compound; space group; functional; enthalpy of mixing ΔH_mix from the Fm-3m end members Co2MnGa and Co2AlGa [meV per atom]; Voigt-Reuss-Hill Poisson ratio ν_VRH; vL (polycrystal) [km s⁻¹]; speed of sound (shear waves, polycrystal) [km s⁻¹]; Debye temperature from elastic constants [K]
Ga4AlMn3Co8; Pm-3m, no. 221; DFT (PBEsol); 12.32; 0.319; 6.125; 3.156; 469.9